{"formula": "interstitial H in a stack of orthorhombic Hf0.5Zr0.5O2 between TiN(111) electrodes with 5.6 more O per nm²", "case": "2.6 Å inside the electrode from interface 1, 6.3×10¹³ per cm²", "xc": "r²SCAN", "remark": "one site in one model; the oxide holds a little charge at the Fermi level; only its sign was checked against measurements", "shift of the metal/oxide barrier for electrons (positive toward higher effective work function) [eV]": 0.03}
{"formula": "monoclinic P21/c ZrO2 doped with 6.25% Ti on the cation sites", "case": "in-plane cell vectors of the polar phase's (001) plane scaled by -2% biaxial strain, own orientation of lowest energy, one special quasi-random Zr30Ti2O64 cell", "xc": "r²SCAN", "remark": "not checked against measurements", "calculated band gap (counting any defect levels) [eV]": 3.54}
{"formula": "monoclinic hafnium dioxide", "sg": "P21/c, No. 14", "case": "H–O complex (H_i–O_i), charge 0, spin 1/2, about C1 symmetry, nucleus: O with 3 Hf at 2.03 to 2.11 Å, 2.35 Å from the atom with the most spin", "xc": "HSE", "remark": "this charge is never the stable one", "¹⁷O A-tensor eigenvalue of smallest magnitude [MHz]": -12.4, "¹⁷O HFC principal value A_ii (second largest in magnitude) [MHz]": -12.8, "principal component of A(¹⁷O) with the largest absolute value [MHz]": -51.4, "core contribution to the ¹⁷O Fermi contact term [MHz]": 10.7}
{"formula": "adsorption system of WOCl4 on hydroxylated TiO2(001) (anatase), 4.7 terminal OH nm^-2", "case": "molecularly adsorbed at 0.78 per nm²", "xc": "HSE06-D3//r²SCAN+rVV10", "remark": "not checked against measurements; the real surface's reconstruction is left out", "E_ad (negative values indicate attraction to the surface) [eV]": -1.24}
{"formula": "amorphous InGaZnO_x (In/Ga/Zn molar ratio 2/1/1)", "case": "Zn atom (bonded to 4 O; 3.27 Å from the defect) at an O vacancy holding one H (charge -1; as H on metal; the missing O was bonded to 1 In and 2 Ga; nearest metals Ga at 1.9 Å, In at 2.0 Å, Ga at 2.7 Å, Zn at 3.1 Å and Zn at 3.3 Å)", "xc": "r²SCAN", "remark": "such values missed their lab check; a learned potential made the glass; it may ionize in a larger cell; metals trap two of the electrons, and in HSE06 such forms are almost never as stable as charge +1", "⁶⁷Zn C_Q [MHz]": -30.4, "quadrupolar asymmetry": 0.74}
{"formula": "nickel–germanium neutral-atom pair in isolation", "case": "lowest-lying state found, measured from the free-atom dissociation limit", "xc": "scalar-relativistic CCSD(T)", "remark": "not checked against measurements", "potential energy of interaction with the atoms 1.3 Å apart [eV]": 19.59, "potential energy of interaction with the atoms 1.4 Å apart [eV]": 10.75, "potential energy of interaction with the atoms 1.5 Å apart [eV]": 5.206, "potential energy of interaction with the atoms 1.6 Å apart [eV]": 1.730, "potential energy of interaction with the atoms 1.8 Å apart [eV]": -1.666}
{"formula": "gas-phase ligand exchange between MoO2Cl2 and BH3 to form MoH(O)2Cl and BH2Cl", "xc": "ωB97M-V//ωB97X-D3(BJ)", "remark": "not checked against measurements", "reaction enthalpy ΔH_r (298 K) [kJ mol⁻¹]": 21.5, "Gibbs free energy of the products relative to the reactants at 100 °C and 1 bar [kJ mol⁻¹]": 13.0, "Gibbs free energy of the products relative to the reactants at 200 °C and 1 bar [kJ mol⁻¹]": 10.7, "Gibbs free energy of the products relative to the reactants at 300 °C and 1 bar [kJ mol⁻¹]": 8.6, "Gibbs free energy of the products relative to the reactants at 400 °C and 1 bar [kJ mol⁻¹]": 6.4}
{"formula": "clean W(110) surface", "case": "reaction Hf(NMe2)4 → C8H23HfN4* + H* (by C-H scission; Hf(NMe2)4 = tetrakis(dimethylamido)hafnium) at a full inhibitor layer of 1,2-ethanedithiol (bound by ethanedithiol → C2H4* + 2 S* + H2; 2.0 per nm²), less one molecule per cell,, lateral cell area 1.48 nm², under 10 Pa of gas", "xc": "transition-state theory on r²SCAN+rVV10", "remark": "not checked against measurements; assumes that the H is carried off; with estimated vibrations", "log10 of the net rate per site in s⁻¹ at 150 °C, ignoring competing reactions": 4.1, "log10 of the net rate per site in s⁻¹ at 250 °C, ignoring competing reactions": 4.1, "log10 of the net rate per site in s⁻¹ at 350 °C, ignoring competing reactions": 3.7}
{"formula": "B substituting for one Mo atom at a depth of 1.2 Å in Si-terminated hexagonal MoSi2(10-11)", "case": "boron relaxes away from the ideal site", "xc": "r²SCAN+rVV10 on rescaled rev-vdW-DF2 geometries", "remark": "the same calculation in rev-vdW-DF2 missed its lab check on pure metals; a host atom moved far off its site; metastable, as the impurity lies lower away from the site; reference state: metastable, as the impurity lies lower away from the site", "segregation energy E_seg with respect to the same type of site at a depth of 4.6 Å (negative if this site is favoured) [eV]": -2.03}
{"formula": "amorphous In-Zn oxide (In:Zn = 1:3)", "case": "H atom (neighbours Zn at 1.70 Å (which has 3 O), In at 2.03 Å (5 O); nearest O at 2.49 and 2.59 Å; H at 1.84 Å) at an O vacancy holding two H (charge +1; as two H on metals; the missing O was bonded to 2 In and 2 Zn; nearest metals Zn at 1.8 Å, Zn at 2.4 Å, In at 2.5 Å, In at 2.6 Å and Zn at 2.7 Å)", "xc": "LAK on r²SCAN geometries", "remark": "a learned potential made the glass; the structure isn't a minimum in HSE06; this form is never the stable one in HSE06", "N_s↑ − N_s↓ in the atom's PAW sphere [electrons]": 0.130}
{"formula": "Al (aluminium)", "sg": "Fm-3m, No. 225", "case": "(557) face, unreconstructed (111) vicinal", "xc": "GGA-PBEsol", "remark": "not checked against measurements", "surface formation energy [J m-2]": 1.06, "measured": "Al (Fm-3m): mean surface energy = 0.98 J/m² (crystal-vapor)"}
{"formula": "indium zinc oxide (amorphous, 1 In per 1 Zn)", "case": "O atom (bonded to 1 In and 3 Zn at 1.92 to 2.09 Å), quenched sample no. 3, free of defects", "xc": "r²SCAN", "remark": "such values missed their lab check; a learned potential made the glass", "oxygen-17 quadrupolar coupling C_Q [MHz]": -2.02, "quadrupolar asymmetry": 0.44}